Simulation summary

amorphous SiO₂ with 4.1 OH/nm², reaction Al(iBu)3 → AlC8H18* + C4H9* (Al(iBu)3 = triisobutylaluminium), 1.45 nm² supercell / HSE06-D3(BJ)//r²SCAN+rVV10 (remark: r2SCAN+rVV10 missed its lab check on barriers; one patch of a glass that a learned potential made; the slab has a lower form) / activation barrier from the adsorbed state: 1.24 eV / apparent barrier (transition state vs. separated reactants): -0.31 eV
Si(111) terminated with one H per outermost Si atom, etch step (*Si)SiCl3 + Cl(g) → *Si• + SiCl4(g) (Cl• breaking the last Si-Si back bond), 1.15 nm² surface cell / HSE06-D3(BJ)//r²SCAN+rVV10 (remark: this method missed its lab check on barriers; a barrierless path may exist; a lower path may exist; its electronic state is in doubt; semilocal DFT tends to lower or remove radicals' barriers; the saddle covers only part of the step; the saddle may be that of another motion) / activation energy from the adsorbed state: -0.02 eV / activation energy of the reverse reaction, measured from the adsorbed products: 1.61 eV